1. orthorhombic HfO₂ (Pca2₁, orthorhombic), F–C defect pair (FO–CO), charge +2, spin 1/2, on the O site with 3 Hf at a mean 2.10 Å and the O site with 3 Hf at a mean 2.10 Å, about C1 symmetry, nucleus: Hf with 7 O at 2.04 to 2.21 Å and 1 C at 2.85 Å, 2.85 Å from the atom with the most spin: DD-PBE0 on HSE06 geometries (remark: the electron may be partly the host's own; the isotropic part lacks core polarization) isotropic ¹⁷⁷Hf hyperfine coupling a 7.32 MHz, axial ¹⁷⁷Hf hyperfine coupling b (A∥ = a + 2b) 1.19 MHz